Computed values

## AlMoB4 [P-3m1, trigonal]
PET-OMat, on slabs that it relaxed and DFT didn't results
weighted surface energy of the Wulff shape (slabs relaxed by MLIP only): 1.44 J/m²
surface area contribution of the main facet family to the equilibrium morphology (slabs optimised with an ML potential alone): 43 %
Wulff shape flatness (slabs relaxed with an MLIP only): 1.89
elongation of the equilibrium crystal habit, based on surface slabs optimised with a machine-learned potential alone: 1
Wulff particle sphericity Ψ (slabs relaxed by MLFF only): 0.86

## YAlO3 (yttrium orthoaluminate) [R-3c, rhombohedral]
PET-OMat, on slabs that it relaxed and DFT didn't results
weighted surface energy of the Wulff shape (slabs relaxed by MLIP only): 1.23 J/m²
surface area contribution of the main facet family to the equilibrium morphology (slabs optimised with an ML potential alone): 47 %
Wulff shape flatness (slabs relaxed with an MLIP only): 1.02
elongation of the equilibrium crystal habit, based on surface slabs optimised with a machine-learned potential alone: 1
Wulff particle sphericity Ψ (slabs relaxed by MLFF only): 0.94

## AcPaO4 [I41/a]
PET-OMat, on slabs that it relaxed and DFT didn't results
weighted surface energy of the Wulff shape (slabs relaxed by MLIP only): 0.51 J/m²
surface area contribution of the main facet family to the equilibrium morphology (slabs optimised with an ML potential alone): 100 %
Wulff shape flatness (slabs relaxed with an MLIP only): 1.02
elongation of the equilibrium crystal habit, based on surface slabs optimised with a machine-learned potential alone: 1
Wulff particle sphericity Ψ (slabs relaxed by MLFF only): 0.85

## RhAgF4 [P21/c, monoclinic]
PET-OMat, on slabs that it relaxed and DFT didn't results
weighted surface energy of the Wulff shape (slabs relaxed by MLIP only): 0.44 J/m²
surface area contribution of the main facet family to the equilibrium morphology (slabs optimised with an ML potential alone): 54 %
Wulff shape flatness (slabs relaxed with an MLIP only): 1.08
elongation of the equilibrium crystal habit, based on surface slabs optimised with a machine-learned potential alone: 1.23
Wulff particle sphericity Ψ (slabs relaxed by MLFF only): 0.88

## Zr2N2Te [P-3m1, trigonal]
PET-OMat, on slabs that it relaxed and DFT didn't results
weighted surface energy of the Wulff shape (slabs relaxed by MLIP only): 0.60 J/m²
surface area contribution of the main facet family to the equilibrium morphology (slabs optimised with an ML potential alone): 42 %
Wulff shape flatness (slabs relaxed with an MLIP only): 1.51
elongation of the equilibrium crystal habit, based on surface slabs optimised with a machine-learned potential alone: 1
Wulff particle sphericity Ψ (slabs relaxed by MLFF only): 0.87

## Tl2Zr2B [P-3m1, trigonal], face: (0 0 1)
PET-OMat, on slabs that it relaxed and DFT didn't results
weighted surface energy of the Wulff shape (slabs relaxed by MLIP only): 0.87 J/m²
surface area contribution of the main facet family to the equilibrium morphology (slabs optimised with an ML potential alone): 38 %
Wulff shape flatness (slabs relaxed with an MLIP only): 1.79
elongation of the equilibrium crystal habit, based on surface slabs optimised with a machine-learned potential alone: 1
Wulff particle sphericity Ψ (slabs relaxed by MLFF only): 0.86
relative area of {001} on the equilibrium crystal shape (ECS), from slabs optimised with an ML interatomic potential alone: 38 %

## EuLi2Te2 [P-3m1, trigonal], face: (0 0 1)
PET-OMat, on slabs that it relaxed and DFT didn't results
weighted surface energy of the Wulff shape (slabs relaxed by MLIP only): 0.24 J/m²
surface area contribution of the main facet family to the equilibrium morphology (slabs optimised with an ML potential alone): 79 %
Wulff shape flatness (slabs relaxed with an MLIP only): 1.18
elongation of the equilibrium crystal habit, based on surface slabs optimised with a machine-learned potential alone: 1
Wulff particle sphericity Ψ (slabs relaxed by MLFF only): 0.84
relative area of {001} on the equilibrium crystal shape (ECS), from slabs optimised with an ML interatomic potential alone: 21 %

## NbO(PO4) (niobium oxyphosphate) [P4/n, tetragonal]
PET-OMat, on slabs that it relaxed and DFT didn't results
weighted surface energy of the Wulff shape (slabs relaxed by MLIP only): 0.48 J/m²
surface area contribution of the main facet family to the equilibrium morphology (slabs optimised with an ML potential alone): 71 %
Wulff shape flatness (slabs relaxed with an MLIP only): 4.87
elongation of the equilibrium crystal habit, based on surface slabs optimised with a machine-learned potential alone: 1
Wulff particle sphericity Ψ (slabs relaxed by MLFF only): 0.60

## UOS [P4/nmm]
PET-OMat, on slabs that it relaxed and DFT didn't results
weighted surface energy of the Wulff shape (slabs relaxed by MLIP only): 0.60 J/m²
surface area contribution of the main facet family to the equilibrium morphology (slabs optimised with an ML potential alone): 48 %
Wulff shape flatness (slabs relaxed with an MLIP only): 1.93
elongation of the equilibrium crystal habit, based on surface slabs optimised with a machine-learned potential alone: 1
Wulff particle sphericity Ψ (slabs relaxed by MLFF only): 0.83

## NpGdO4 [P4/mmm, tetragonal]
PET-OMat, on slabs that it relaxed and DFT didn't results
weighted surface energy of the Wulff shape (slabs relaxed by MLIP only): 0.57 J/m²
surface area contribution of the main facet family to the equilibrium morphology (slabs optimised with an ML potential alone): 100 %
Wulff shape flatness (slabs relaxed with an MLIP only): 1
elongation of the equilibrium crystal habit, based on surface slabs optimised with a machine-learned potential alone: 1.01
Wulff particle sphericity Ψ (slabs relaxed by MLFF only): 0.85

## B2 MgLi [Pm-3m, cubic], face: (1 0 0)
PET-OMat, on slabs that it relaxed and DFT didn't results
weighted surface energy of the Wulff shape (slabs relaxed by MLIP only): 0.62 J/m²
surface area contribution of the main facet family to the equilibrium morphology (slabs optimised with an ML potential alone): 59 %
Wulff shape flatness (slabs relaxed with an MLIP only): 1
elongation of the equilibrium crystal habit, based on surface slabs optimised with a machine-learned potential alone: 1
Wulff particle sphericity Ψ (slabs relaxed by MLFF only): 0.96
relative area of {100} on the equilibrium crystal shape (ECS), from slabs optimised with an ML interatomic potential alone: 22 %

## H-lanthanum borate [P21/m, monoclinic]
PET-OMat, on slabs that it relaxed and DFT didn't results
weighted surface energy of the Wulff shape (slabs relaxed by MLIP only): 0.49 J/m²
surface area contribution of the main facet family to the equilibrium morphology (slabs optimised with an ML potential alone): 67 %
Wulff shape flatness (slabs relaxed with an MLIP only): 1.43
elongation of the equilibrium crystal habit, based on surface slabs optimised with a machine-learned potential alone: 1.03
Wulff particle sphericity Ψ (slabs relaxed by MLFF only): 0.78